Calculated properties

Within PBEsol+SOC, the Mg3MnO4(100) surface (I4/mmm) (4.3-Å-thick slab) (remark: not the ground state) is found to have a largest single-site spin moment (m_max) of 4.383 Bohr magnetons and a max. abs. orbital moment on a single atom of 0.001 Bohr magnetons. Within DFT-HSE06, CoMgNNi2 (P4/mmm) is found to have a largest single-site spin moment (m_max) of 1.716 Bohr magnetons. Within DFT (LDA), Cl2F4MoNa2 (C2/m) is found to have a largest single-site spin moment (m_max) of 1.569 Bohr magnetons. the Ir2PuSi2(100) surface (P4/nmm) (4.1-Å-thick slab) was studied in DFT-PBEsol (remark: not the ground state; doubtful: the result may have an error that comes from the set-up or the analysis), where its largest single-site spin moment (m_max) equals 4.854 Bohr magnetons.